trigonal K₂PbMnV₂O₈ (space group #164) by DFT-HSE06 -> net magnetic moment μ 0.4 μB/atom
CdB2O4 (space group I4/m), -3.6% uniaxial strain along [001], other dimensions held by GW (G0W0@r2SCAN) -> calculated minimum direct band gap 5.810 eV
orthorhombic IrCo₃ (space group #44) by DFT-PBEsol -> crystallographic density D_x 13.38 g/cm^3, avg. NN distance r_NN 2.495 Å, lattice constant a 2.573 Å, b-axis lattice constant 8.128 Å, c-axis lattice parameter 4.381 Å, average of the 12 shortest interatomic distances from the Ir site 2.533 Å
orthorhombic LiMgLa₂Co₂Si₄ (space group #21) by DFT-HSE06 -> calculated VBM–CBM gap 0.0 eV
monoclinic ferric oxychloride (space group #13) by rVV10 -> arithmetic mean of the Voigt and Reuss shear moduli 25.14 GPa, Young's modulus (Voigt–Reuss–Hill average) 63.52 GPa, largest on-site spin moment 3.463 μ_B, isotropic Poisson ratio (VRH) 0.263
HfRhSn (space group Pnma) by DFT-HSE06 -> density of states within about 0.4 eV of the Fermi energy 0.450 states/eV per atom
hexagonal zinc(II) sulfide (space group #186), +1.2% [112̄0] uniaxial strain by DFT-PBEsol -> electron effective mass m* 0.17 m_0; vs experiment: unstrained ZnS (hexagonal (C6v)): electron mass = 0.28 m_e (single crystal)
tetragonal Ru₅CoNi₂ (space group #139), 16 GPa by DFT-r2SCAN -> lattice constant a 5.147 Å, c-axis lattice parameter 7.221 Å, crystallographic density D_x 11.84 g/cm^3, avg. NN distance r_NN 2.563 Å, min. Ni–1NN distance 2.563 Å, d_max from Ni to its first coordination shell 2.573 Å
hexagonal Na₃Ba₃P₂Bi (space group #189), 3 GPa by TPSSh -> calculated VBM–CBM gap 1.3 eV
orthorhombic barium disilicide, biaxial ε_∥ = +1.5%, (010) plane by DFT-r2SCAN -> d_max from Si to its first coordination shell 2.413 Å, strain component in the direction normal to (010) -1.007 %
cubic Hf₂Co₆B (space group #225), biaxial ε_∥ = -1.5%, (001) plane by PBEsol+DMFT -> largest lasting magnetic moment of any d shell in the paramagnetic regime 0.247 μ_B, highest instantaneous on-site magnetic moment of the d electrons 1.414 μ_B, m*/m_band 1.519
monoclinic C₃H₆Se (space group #14) by OFR2 (remark: doubtful: it includes the strain energy of another functional's geometry) -> formation energy -0.1 eV/atom
monoclinic Ga₄TeSe₃ (space group #6) by HSE06+D3 -> lattice constant a 6.650 Å, b-axis lattice constant 3.846 Å, c-axis lattice parameter 8.607 Å, crystallographic density D_x 5.023 g/cm^3, avg. NN distance r_NN 2.478 Å
rhombohedral CoNi₄ (space group #166) by r2SCAN-L -> density of states within about 0.2 eV of the Fermi energy 1.228 states/eV per atom, spin polarization P close to the Fermi level -75.10 %, largest on-site spin moment 1.729 μ_B
trigonal In₃GaPAs₃ (space group #156), biaxial ε_∥ = -1.5%, (0001) plane by MACE-MPA-0+D3(BJ) (machine-learned potential) -> ΔE vs. the undeformed cell 4.836 meV atom⁻¹, mean in-plane normal stress in the tension-positive convention -1.987 GPa
tetragonal Na₂FeH₄ (space group #139) by DFT-PBEsol -> density of states within about 0.2 eV of the Fermi energy 0.480 states/eV per atom, spin polarization P close to the Fermi level -80.61 %, arithmetic mean of the Voigt and Reuss shear moduli 34.57 GPa, Young's modulus (Voigt–Reuss–Hill average) 80.06 GPa, elastic stiffness c13 17.13 GPa, elastic stiffness c33 75.52 GPa
tetragonal Sr₄PbS₅ (space group #139) by DFT (LDA) -> harmonic average of the effective mass of holes over crystal directions 0.207 m_0
SiSn (space group P-3m1), -2% uniaxial strain along [11-20] by DFT-r2SCAN -> atomic volume 27 Å³/atom
lithium niobite (LiNbO₂), -1.5% [11̄00] uniaxial strain by DFT-HSE06 -> electron effective mass m* 1.41 m_0
NaLaNb2O6 (space group P4/mmm) by DFT-r2SCAN -> crystallographic density D_x 5.703 g/cm^3, avg. NN distance r_NN 2.159 Å, lattice constant a 4.024 Å, c-axis lattice parameter 7.979 Å, average of the 6 shortest interatomic distances from the Nb site 2.010 Å
tetragonal WMo₄Si₃ (space group #140) by DFT-PBEsol -> reflectance R at λ = 589 nm 49.18 %, n(589 nm) 3.626, n(193 nm) 2.335, extinction coefficient κ (λ = 193 nm) 2.093
D022 vanadium trialuminide by DFT (LDA) -> atomic volume 14 Å³/atom
rhombohedral Mg₂MoInO₆ (space group #146), +2% biaxial (0001) strain at constant perpendicular cell length by DFT-r2SCAN -> net magnetic moment μ 0.1 μB/atom
tetragonal Nb₃Au₂ (space group #139), -3% [001] uniaxial strain by LAK -> density of states within about 0.2 eV of the Fermi energy 0.603 states/eV per atom
monoclinic Ta₂Mo₅ (space group #12) by DFT-PBEsol -> atomic volume 16 Å³/atom
TiS2, sheet, +2% biaxial strain in its plane by DFT-r2SCAN -> softest optical mode frequency at q = 0 (negative if unstable) 124.9 cm-1
tetragonal Ce₂CuRuSi₂ (space group #115) by PBEsol+SOC (remark: doubtful: the run may have ended in a false, metastable or unconverged electronic or spin state) -> net magnetic moment μ 0.2 μB/atom
CdZrF6 (space group P-31c), -1% biaxial strain in the (0001) plane by DFT-r2SCAN -> atomic volume 16 Å³/atom
Ga3Sb2 (space group R-3m) by DFT-HSE06 -> formation energy 0.1 eV/atom
tetragonal SnZrTi₂O₈ (space group #89) by DFT-HSE06 -> calculated VBM–CBM gap 2.8 eV
rhombohedral SrAsH (space group #160), biaxial ε_∥ = -0.75%, (0001) plane by r2SCAN-L -> atomic volume 22 Å³/atom
orthorhombic MgLaZn₂In (space group #22), F222 configuration by DFT-PBEsol -> atomic volume 22 Å³/atom